| compound | system | method | remark | Zr 3d5/2 core ionization energy (relative to the vacuum level of the surface with no adsorbate, calibrated using one experimental peak) [eV] |
|---|---|---|---|---|
| pristine (-111) facet of m-ZrO2 | surface Zr atom (bonded to 6 O, and to N of the adsorbate; 1.0 Å below the adsorbate-free surface's top heavy atom) beside intact adsorbed SiMe2(NMe2)2, coverage 0.75 per nm² | HSE06 ΔSCF on r2SCAN+rVV10 geometries | its lab check passed, but had no case like this; its calibration, in a metal, may not carry over; less sure for a transition metal in a compound | 186.94 |